[r2SCAN] GaAlNAs (Pmm2): density = 4.798 g/cm³, mean distance to the nearest neighbour = 2.097 Å, lattice constant a = 3.539 Å, lattice constant b = 3.623 Å, lattice constant c = 5.010 Å, mean distance from the N site to its 4 nearest neighbours = 2.034 Å
[PBEsol] rock salt niobium carbide (Fm-3m): density = 7.946 g/cm³, mean distance to the nearest neighbour = 2.221 Å, lattice constant a = 4.443 Å, mean distance from the Nb site to its 6 nearest neighbours = 2.221 Å; vs experiment: density 7.85 g/cm³ (NaCl type, X-ray density), a = 4.449 Å (cubic close-packed)
[PBEsol] Co4AgFe (Pmm2): density = 9.481 g/cm³, mean distance to the nearest neighbour = 2.417 Å, lattice constant a = 2.566 Å, lattice constant b = 3.456 Å, lattice constant c = 7.889 Å, mean distance from the Ag site to its 12 nearest neighbours = 2.661 Å
[r2SCAN] monoclinic Cu2HgSiSeTe3 (Cm), Cm-type order, 50% pairs of dissimilar atoms: density = 6.300 g/cm³, mean distance to the nearest neighbour = 2.488 Å, lattice constant a = 11.93 Å, lattice constant b = 8.563 Å, lattice constant c = 8.437 Å, β of the conventional cell = 90.16 °
[r²SCAN+rVV10] orthorhombic Ag3NbP2Cl2 (Fmm2): density = 5.479 g/cm³, mean distance to the nearest neighbour = 2.416 Å, lattice constant a = 8.967 Å, lattice constant b = 11.05 Å, lattice constant c = 6.719 Å, mean distance from the Ag site to its first shell of neighbours = 2.749 Å
[r2SCAN] LaLuCu2Ni2 (P-3m1): density = 8.526 g/cm³, mean distance to the nearest neighbour = 2.595 Å, lattice constant a = 4.136 Å, lattice constant c = 7.341 Å, mean distance from the Lu site to its 12 nearest neighbours = 2.869 Å
[PBEsol] monoclinic SrMnNiSi2 (C2): density = 5.214 g/cm³, mean distance to the nearest neighbour = 2.464 Å, lattice constant a = 5.668 Å, lattice constant b = 16.70 Å, lattice constant c = 5.908 Å, β of the conventional cell = 118.4 °
[r2SCAN] In4S2SeTe3 (Imm2): density = 6.111 g/cm³, mean distance to the nearest neighbour = 2.803 Å, lattice constant a = 4.161 Å, lattice constant b = 5.712 Å, lattice constant c = 22.53 Å, mean distance from the In site to its first shell of neighbours = 2.945 Å